Calculations on an In atom (neighbours O at 2.08, 2.12, 2.15, 2.15, 2.30 and 2.40 Å; nearest metal In at 3.16 Å; 4.42 Å from the defect) at an O vacancy (charge +1; the missing O was bonded to 2 Ga and 3 Zn; nearest metals Ga at 1.6 Å, Zn at 2.3 Å, Zn at 2.4 Å, Ga at 2.4 Å and Zn at 2.4 Å) in amorphous InGaZnO4 of low density (5.53 g/cm³) with LAK on r2SCAN geometries (remark: not checked against measurements; a learned potential made the glass; the isotropic part lacks core polarization; this form is never the stable one in HSE06) yield a ¹¹⁵In isotropic hyperfine coupling constant of 64.7 MHz, a principal ¹¹⁵In hyperfine coupling constant of least magnitude of 61.7 MHz, a ¹¹⁵In hyperfine interaction along the principal axis of second-strongest coupling of 62.2 MHz and a largest-magnitude principal value of the ¹¹⁵In hyperfine tensor of 70.4 MHz.
Calculations on Rh(C2H4)Cp adsorbed on Rh(111) with RPBE//rev-vdW-DF2 (remark: the same calculation in rev-vdW-DF2 missed its lab check) yield a formation energy (reference species: Rh(s), CH4(g), H2(g)) of 8.94 eV.
Calculations on a Zn atom (neighbours O at 1.93, 1.95 and 2.07 Å; H at 1.77 Å; nearest metal Zn at 2.96 Å; 1.77 Å from the defect) at an O vacancy holding one H (charge +1; as H on metal; the missing O was bonded to 3 In and 1 Zn; nearest metals Zn at 2.0 Å, In at 2.1 Å, In at 2.2 Å, In at 2.7 Å and Zn at 2.8 Å) in amorphous In-Zn-O with In:Zn = 1:3 with r2SCAN ΔSCF (remark: not checked against measurements; a learned potential made the glass; without the cell's charged background, about 0.2 eV higher per unit of positive charge) yield a XPS chemical shift ΔE_b of the Zn 2p level relative to its mean in the defect-free film of 0.20 eV.
With PBE0-D3(BJ), we obtain for the gas-phase reaction Se(OEt)2 + NH3 → Se(NH2)(OEt) + EtOH a size of the imaginary frequency along the reaction coordinate at the transition state of 184 cm⁻¹, a d(N-H) of the breaking bond in the transition state of 1.536 Å, a d(Se-O) of the breaking bond in the transition state of 2.152 Å, a TS O-H bond distance (bond being made) of 1.031 Å and a TS Se-N bond distance (bond being made) of 2.051 Å.
With LAK, we obtain for hexagonal Al3Ni2Lu [P6/mmm, hexagonal] (r²SCAN geometry) a Fermi velocity averaged over the Fermi surface of 5.81 ×10⁵ m/s.
Calculations on the reaction O-H* + HfCp(NMe2)3 → O-Hf(NMe2)3* + CpH (HfCp(NMe2)3 = (cyclopentadienyl)tris(dimethylamido)hafnium) on hydroxylated m-ZrO2(-111) with 4.5 bridging OH/nm² (10 Pa gas pressure, 1.33 nm² cell) with transition-state theory on rev-vdW-DF2//r2SCAN+rVV10 (remark: this method missed its lab check on sticking probabilities; a lower, reacted state exists; includes a rearrangement of the surface; other bonds change too; with estimated vibrations) yield a log10[k(250 °C)/s⁻¹] for the adsorbed precursor state reacting of 8.5.
With ωB97M-V/C-PCM//B3LYP-D4, we obtain for aqueous-phase Si–Ge bond scission in the SiGe model cluster Si(GeH3)(OH)2-GeH3 by H2O with the assistance of ethylenediamine (EDA) (with 3 extra explicit water molecules and 1 M etchant, via an associative route) (remark: this method missed its lab check; the change with temperature is unreliable; ωB97M-V's barriers for Ge and SiGe are far above those from measured etch rates) a log10 of the reaction rate per bond in 1/s from the Eyring equation at 80 °C with 1 M etchant of 6.4.
Calculations on the gas-phase reaction Ta(NEt2)5 + H2O → Ta(NEt2)4(OH) + HNEt2 with PBE0-D3(BJ) (remark: not checked against measurements) yield a molar enthalpy of reaction, Δ_rH_m, at 298 K of -56.5 kJ mol⁻¹ and a reaction entropy at 298 K and 1 bar of 58 J/(mol K).